DFT results

r²SCAN gives orthorhombic ZrW14Mo (Cmmm) an energy of formation of 0.02 eV/atom.

r²SCAN gives orthorhombic Sc2ZrGa3 (Cmmm) a permittivity at 633 nm (ε1) of -1.6 and a permittivity at 633 nm (ε2) of 26.

r²SCAN+rVV10 gives tetragonal Ba8As5O (I-4) a mean Bader charge (Ba) of 1.27 e, a mean Bader charge (As) of -1.74 e and a mean Bader charge (O) of -1.49 e.

r²SCAN+rVV10 gives trigonal Fr4Ag6S5 (P31m) a mean Bader basin volume (Fr) of 43.8 Å³, a mean Bader basin volume (Ag) of 28.2 Å³ and a mean Bader basin volume (S) of 32.3 Å³.

r²SCAN+rVV10 gives rhombohedral Ba4CaPo5 (R-3m) a nearest neighbours (Ca–Po) of 3.34 Å and a nearest neighbours (Ba–Po) of 3.55 Å.

r²SCAN gives monoclinic La3IrSn3 (C2/m) a states at Fermi level with spin-orbit coupling of 0.61 per eV per atom.

HSE06 gives CoGaAsO (P4/nmm) a sizes of the largest moments within atomic spheres (Co) of 1.56 μB and a sizes of the largest moments within atomic spheres (As) of 0.15 μB.

r²SCAN shifted to the HSE06 gap predicts that TlMoO2(PO4) (Fddd) has an onset of direct absorption at 1 per μm of 4.00 eV, a calculated onset above band gap of 0.16 eV, an onset of direct absorption at 10 per μm of 4.46 eV, a direct absorption at 589 nm of 0.00 per μm and an efficiency of an ideal solar cell 0.5 μm thick by direct absorption of 0.0 %.

r²SCAN gives tetragonal NbMnGa2 (P4/mmm) a field gradient Vzz (Nb) of 4.15 ×10²¹ V/m², a field gradient's asymmetry (Nb) of 0.00, a quadrupole coupling size (Nb) of 32.1 MHz, a highest NQR line (Nb) of 5.35 MHz, a field gradient Vzz (Mn) of 5.33 ×10²¹ V/m² and a field gradient's asymmetry (Mn) of 0.00.

r²SCAN predicts that La3Co2Ga2 (Immm) has an electrons per atom (filled shells, Ga 4s) of 1.2, a band centre from the Fermi level (filled shells, Ga 4s) of -6.24 eV, an electrons per atom (filled shells, Ga 4p) of 2.3 and a band centre from the Fermi level (filled shells, Ga 4p) of -1.65 eV.

HSE06 predicts that trigonal Tl3Mg2CdF9 (P-3m1) has a calculated band gap of 5.05 eV.

r²SCAN predicts that orthorhombic Be2AmSi2O7 (Pmn21) has a mean electron mass of 0.43 m_e.

When BiF3 (phase not stated) is measured, the refractive index is 1.74 (at 589 nm). r²SCAN shifted to the HSE06 gap gives BiF3 (Cmcm) a refractive index at long wavelengths of 1.83, an electronic permittivity of 3.35, a refractive index at 589 nm of 1.86, a birefringence at long wavelengths of 0.040, a birefringence at 589 nm of 0.040 and a Abbe number of 42.

r²SCAN+rVV10 gives triclinic C21H15NS (P-1) an electron density of states mass of 3.5 m_e, an effective density of conduction states at 300 K of 1.6e+20 per cm³, a distance to the next conduction band of 0.01 eV, a hole mass of 13 m_e, a hole density of states mass of 8.5 m_e and an effective density of valence states at 300 K of 6.2e+20 per cm³.

r²SCAN+rVV10 gives tetragonal CaSnSe2 (P4/nmm) a bulk modulus of 51 GPa.

r²SCAN+rVV10 shifted to the HSE06 gap gives monoclinic PaIBr6 (C2/m) a refractive index at 589 nm (at 10° from a) of 1.91, a refractive index at 589 nm (along b) of 1.99 and a refractive index at 589 nm (nearly perpendicular to the ab plane) of 2.62.

r²SCAN+U+rVV10 gives orthorhombic TlFeI3 (Pnma) a field gradient Vzz (Tl) of -2.10 ×10²¹ V/m², a field gradient's asymmetry (Tl) of 0.31, a field gradient Vzz (Fe) of 17.1 ×10²¹ V/m² and a field gradient's asymmetry (Fe) of 0.05.

r²SCAN predicts that tetragonal Mn3Co4Sb (I4/mmm) has a calculated band gap of 0.00 eV.

r²SCAN gives Pd8Au2Te (Immm) a permittivity at 633 nm (ε1) of -7.8 and a permittivity at 633 nm (ε2) of 17.

r²SCAN predicts that orthorhombic Mg3TiPt4 (Pmma) has a resistivity times mean free path along worst axis of 24.8 ×10⁻¹⁶ Ω m².

r²SCAN gives TaMoB4 (Immm) a shear modulus of 184 GPa, a Young's modulus of 463 GPa, a Poisson ratio of 0.26, a density of 9.93 g/cm³, a hydrostatic bulk modulus of 314 GPa and a universal anisotropy index of 0.57.

r²SCAN+rVV10 gives Na3NpCl6 (R-3) a volume of 27.1 Å³/atom.

r²SCAN gives orthorhombic La3SbO7 (Cmcm) a volume of 15.3 Å³/atom.

r²SCAN predicts that TaZnGaAl (I-4m2) has a states at the Fermi level per eV per atom of its element (Ta 5d) of 0.80, a states at the Fermi level per eV per atom of its element (Zn 3d) of 0.018, a states at the Fermi level per eV per atom of its element (Ga 4s) of 0.009, a states at the Fermi level per eV per atom of its element (Ga 4p) of 0.22 and a states at the Fermi level per eV per atom of its element (Al 3p) of 0.048.